With RPBE, we obtain for intermetallic Ta₃Fe [Fm3̄m] a DOS within ~0.4 eV of E_F of 0.890 states/eV per atom.
Calculations on Ca4InAuN2 [Amm2] with rev-vdW-DF2 yield a DOS within ~0.4 eV of E_F of 0.324 states/eV per atom.
Calculations on the point defect Al_Si in SnGe₆Si [P3m1] (1-in-4 replacement) with DFT (PBEsol) (remark: doubtful) yield a DOS within ~0.4 eV of E_F of 0.106 states/eV per atom.
With DFT (PBE), we obtain for intermetallic Fe₇Co₆Ni [P2/m] a DOS within ~0.4 eV of E_F of 0.810 states/eV per atom, a spin polarization ratio near the Fermi energy of -61.63 % and a largest on-site spin moment of 2.818 μ_B.
Calculations on the point defect Ta_Mo in a sheet of tin molybdenum sulfide SnMoS₄ (25% Ta-doped) with DFT (PBE) yield a DOS within ~0.4 eV of E_F of 0.386 states/eV per atom.
With r2SCAN+SOC, we obtain for the point defect As_Si in yttrium aluminum silicide Y₂AlSi₂ [C2/m] (1-in-14 replacement) a DOS within ~0.4 eV of E_F of 0.367 states/eV per atom.
With DFT (PBE), we obtain for Co₃Ni₃P₂As₄ [Cm] a DOS within ~0.4 eV of E_F of 0.467 states/eV per atom.
With r2SCAN+D4, we obtain for In₂GaAs₂Sb [P3m1] a DOS within ~0.4 eV of E_F of 0.050 states/eV per atom.
Calculations on the point defect N_O in copper monoxide [F4̄3m] (6.25% N-doped) with DFT (r2SCAN) yield a DOS within ~0.4 eV of E_F of 0.994 states/eV per atom.
With DFT (r2SCAN), we obtain for Nb₂P₂SeS [Imm2] a DOS within ~0.4 eV of E_F of 0.450 states/eV per atom.
With DFT (r2SCAN), we obtain for Pd6Ge2Si [P3] a DOS within ~0.4 eV of E_F of 0.213 states/eV per atom.
With rSCAN, we obtain for MoSi2C3 [P3m1] a DOS within ~0.4 eV of E_F of 0.313 states/eV per atom.